[MS0] SrBaCl4 (P4/mmm): formation energy referenced to the Fm-3m phases of SrCl2 and BaCl2 = 7.833 meV/atom